| compound | symmetry | case | theory | remark | result |
|---|---|---|---|---|---|
| AlN | P6$_{3}$mc | recoiling Al atom, wurtzite phase, primary knock-on atom with 4 N nearest neighbors, 192-atom simulation cell, T = 0 K, initial velocity along [-0.51 0.89 -0.38 -1], 42° from the vector to a nearest neighbor, aimed 0.5 Å wide of the N atom 4.3 Å ahead | r2SCAN molecular dynamics | - | maximum PKA displacement at a recoil energy of 11.9 eV 1.50 Å; maximum PKA displacement at a recoil energy of 14.3 eV 1.68 Å; maximum PKA displacement at a recoil energy of 17.2 eV 1.98 Å; maximum PKA displacement at a recoil energy of 20.6 eV 2.44 Å; maximum PKA displacement at a recoil energy of 24.8 eV 2.80 Å; maximum PKA displacement at a recoil energy of 29.7 eV 3.06 Å |
| Al$_{2}$Cu | I4/mcm | C-O pair (interstitial C and interstitial O), θ phase, 96-atom host supercell | PBEsol on rescaled r2SCAN geometries | not checked against measurements | E$_{bind}$ for the most energetically favourable geometry found (positive if bound) 0.135 eV |
| the gas-phase dissociative ionization e⁻ + CuCp(PH3) → CuCp⁺ + PH3 + 2 e⁻ | - | - | B2GP-PLYP-D3(BJ)//ωB97X-D3(BJ) | not checked against measurements | 0 K thermochemical threshold energy 9.55 eV |
| ZrO$_{2}$ (polar orthorhombic Pca2₁) doped with Y on 6.25% of the cation sublattice and charge-balanced by vacancies on 1.56% of O sites | - | zero stress, one Zr$_{30}$Y$_{2}$O$_{63}$ SQS supercell, coherent switching path through the t-phase | HSE06 on r2SCAN+rVV10 geometries | - | theoretical band-gap energy (at the transition state) 5.16 eV |
| bare Ru(0001) vs. hydroxylated monoclinic ZrO$_{2}$(-111) (4.5 bridging OH nm⁻²) | - | initial uptake of tricarbonyl(1,3-cyclohexadiene)ruthenium with no inhibitor, precursor pressure of 10 Pa | transition-state theory on rev-vdW-DF2//r2SCAN+rVV10 (no better than guessing on published processes) | this method missed its lab check on sticking probabilities; first steps on ideal surfaces, not a film's selectivity; the limits are for a further step that takes 1 s or no time; this approach missed its lab check on selectivity; uptake on Ru(0001) may be too high | minimum log10 ratio of the uptake rate on Ru(0001) to that on ZrO$_{2}$ at 150 °C 11.1; minimum log10 ratio of the uptake rate on Ru(0001) to that on ZrO$_{2}$ at 250 °C 10.4; minimum log10 ratio of the uptake rate on Ru(0001) to that on ZrO$_{2}$ at 350 °C 9.8; upper limit of log10(R_Ru(0001)/R_ZrO$_{2}$) for uptake at 150 °C 14.4; upper limit of log10(R_Ru(0001)/R_ZrO$_{2}$) for uptake at 250 °C 12.7; upper limit of log10(R_Ru(0001)/R_ZrO$_{2}$) for uptake at 350 °C 11.5 |
| oxygen interstitial (O_i) in amorphous In-Zn oxide with In:Zn = 1:3 | - | at a site where it rests at charge 0 as a peroxide ion, with O bonded to Zn at 1.94 Å, In at 2.17 Å, and O bonded to Zn at 1.98 Å, In at 2.24 Å, In at 2.63 Å, Fermi level at the conduction band minimum, against ½O2 | HISS | a learned potential made the glass; not checked against measurements, and a related check on crystals missed; one site in one model; includes a lasting rearrangement of the glass | charged-state formation energy (q = -2) -1.40 eV |
| pristine Mo(110) | - | reaction Hf(NMe2)4 → Hf(NMe2)3* + NMe2* (Hf(NMe2)4 = tetrakis(dimethylamido)hafnium), cell footprint 1.12 nm², gas pressure set to 10 Pa | transition-state theory on optB88-vdW//r2SCAN+rVV10 | r2SCAN+rVV10 missed its lab check on sticking probabilities; a higher saddle may lie on the way; with estimated vibrations | log k (base 10, k in s⁻¹) for the surface reaction from the adsorbed state at 250 °C 8.3 |
| Si(111), with one H on each top Si atom | - | etch step (*Si)GeHCl2 + HF(g) → *SiH + GeHCl2F(g) (HF breaking the last Ge-Si back bond), 1.15 nm² cell | transition-state theory on HSE06-D3(BJ)//r2SCAN+rVV10 with a CCSD(T) cluster correction | r2SCAN+rVV10 missed its lab check on barriers | log10 reaction rate (s⁻¹ per free site, from gas, 1 Torr, 25 °C) -33.2; log10 reaction rate (s⁻¹ per free site, from gas, 1 Torr, 250 °C) -17.8; log10 reaction rate (s⁻¹ per free site, from gas, 1 Torr, 600 °C) -9.4; log10 of the forward rate constant (s⁻¹) at 25 °C, starting from the adsorbed reactant -27.1; log10 of the forward rate constant (s⁻¹) at 250 °C, starting from the adsorbed reactant -10.5 |
| amorphous MoO3 with 4.1 OH per nm² (a model of molybdenum's native oxide) | - | tricarbonyl(trimethylenemethane)ruthenium adsorbed on a full inhibitor layer of (dimethylamino)trimethylsilane (bound by SiMe3(NMe2) + H* → SiC3H9* + C2H7N; 2.7 per nm²), less one molecule per cell,, 1.46 nm² cell | transition-state theory on optB88-vdW//r2SCAN+rVV10 | not checked against measurements; a structure isn't fully relaxed; one patch of a glass that a learned potential made; with estimated vibrations | Arrhenius desorption activation energy of the intact molecule at 250 °C 1.02 eV; log10(k$_{des}$/s⁻¹) for molecular desorption at 150 °C 5.4; log10(k$_{des}$/s⁻¹) for molecular desorption at 250 °C 7.7; log10(k$_{des}$/s⁻¹) for molecular desorption at 350 °C 9.3 |
| InGaZnO$_{4}$ (R3m) containing 1.4×10²¹ cm⁻³ of Al_Zn defects (11.1% of Zn sites) | - | Ga and Zn on separate crystal planes, periodically arranged neutral dopants, cell fixed to the undoped r2SCAN one, spin-orbit interaction omitted | LAK on r2SCAN geometries | not checked against measurements | ε$_{F}$ − ε$_{c}$ for rigid undoped-host bands at matched electron concentration 1.309 eV; Fermi-level density of states N(E$_{F}$) for the same number of electrons in rigid host bands 2.1e+21 per eV per cm³ |
| Cu$_{2}$O(100) with 5.6 bridging OH per 100 Å² (model for the native oxide on copper) | - | bis(ethylcyclopentadienyl)ruthenium adsorbed on a full inhibitor layer of aniline (bound by aniline + OH* → C6H6N* + H2O; 4.2 per nm²), less one molecule per cell,, cell footprint 1.43 nm², gas pressure set to 10 Pa | transition-state theory on HSE06-D3(BJ)//r2SCAN+rVV10 | not checked against measurements; with estimated vibrations | log10 θ$_{eq}$ of the intact molecule at 250 °C, neglecting reactions -7.0 |
| vacancy-compensated Lu-doped HfO$_{2}$ in the antipolar Pbca structure, 6.25% Lu on cation sites, 1.56% V_O on O sites | - | zero pressure, one Hf$_{30}$Lu$_{2}$O$_{63}$ SQS | GGA-PBEsol | not checked against measurements | minimum pseudocubic lattice parameter 5.003 Å; intermediate-length cell edge in the pseudocubic setting 5.070 Å; length of the longest pseudocubic cell edge 5.226 Å |
| Si(001)–SiO$_{2}$ interface model 2 | - | O atom (bonded to 2 Si at 1.61 to 1.65 Å with an angle of 149°; 3.4 Å from the defect's centre; 0.6 Å into the amorphous SiO2 from the interface) at a Si dangling bond (backed by three Si, a centre of the Pb family) (charge -1; 0.9 Å into the Si from the interface) in a stack | r2SCAN ΔSCF on HSE06 geometries | atoms' shifts narrowly missed their lab check; one small model of the interface | O 1s CLS vs. the same atom with the defect absent -0.63 eV |
| Mo3Si | Pm-3n | Mo on Si's site | r²SCAN | - | relaxation volume in a 128-site supercell 6.0 Å³; Bader net charge of the molybdenum atom in the antisite defect -0.03 e |
| the reaction cyclo[C(C(C)(CH2))CHCHCCHCH]* + O* → cyclo[C(C(C)(CH))CHCHCCHCH]* + OH* on Ru(10-11) | - | - | optB88-vdW//rev-vdW-DF2 | not checked against measurements | reaction energy with each species adsorbed separately 0.62 eV |
| oxygen interstitial (O_i) in amorphous In-Zn oxide with In:Zn = 2:1 | - | at a site where it rests at charge 0 as a peroxide ion, with O bonded to In at 2.21 Å, In at 2.27 Å, In at 2.27 Å, and O bonded to In at 2.09 Å, In at 2.36 Å, In at 2.64 Å | DD-PBE0 | a learned potential made the glass; not checked against measurements, and a related check on crystals missed; a single hole may be bound too weakly; one site in one model | correlation energy U -0.77 eV |